First-principles data

rutile stannic oxide (P4$_{2}$/mnm, no. 136), H at an interstitial site complexed with N incorporated on the O sublattice, charge +1, spin 1/2, about Cs symmetry, nucleus: Sn with 5 O at 2.02 to 2.24 Å and 1 N at 2.10 Å, 2.1 Å from the atom with the most spin, mean of 2 alike | hybrid DFT (HSE06) (remark: a lower, rearranged state exists; the isotropic part lacks core polarization) | isotropic ¹¹⁹Sn hyperfine coupling constant A$_{iso}$: 407 MHz | ¹¹⁹Sn dipolar hyperfine coupling T (A∥ = a$_{iso}$ + 2T): 10.1 MHz
single Ir adatom on the Mo(211) surface | r²SCAN+rVV10 (remark: this method missed its lab check on barriers; the program warned about an electronic state; the slab's magnetism may be an artefact) | minimum activation energy for surface diffusion by hopping: 0.631 eV | adatom migration barrier for hopping in the second most favourable direction: 1.720 eV | barrier for replacement of a surface-layer atom by the adatom (exchange process): 1.394 eV
the gas-phase dissociative ionization e⁻ + SO(OH)2 → SO2(OH)⁺ + H + 2 e⁻, parent molecule: sulfurous acid | ωB97M-V//ωB97X-D3(BJ) (remark: not checked against measurements) | thermodynamic energy threshold E$_{thr}$ at 0 K: 13.35 eV
amorphous In-Ga-Zn oxide (In:Ga:Zn = 5:1:6), O atom (neighbours Zn at 1.94 Å (which has 4 O), Zn at 2.10 Å (5 O), In at 2.13 Å (4 O), In at 2.18 Å (5 O); 2.85 Å from the defect) at interstitial H (charge -1; as H on metal; nearest metals In at 1.9 Å, Zn at 1.9 Å, Zn at 3.0 Å, In at 3.1 Å and In at 3.3 Å) | HSE06 ΔSCF on r²SCAN geometries (remark: not checked against measurements; a learned potential made the glass; usually not the lowest form at this charge; without the cell's charged background, about 0.2 eV higher per unit of positive charge) | O 1s XPS binding energy shift vs. the mean over O atoms in the defect-free film: -0.38 eV